First-principles data

[r2SCAN] GaAlNP [Cm], -0.8% (001) biaxial strain: longest center-to-vertex distance in the P coordination polyhedron = 2.380 Å, strain perpendicular to the (001) plane = 0.655 %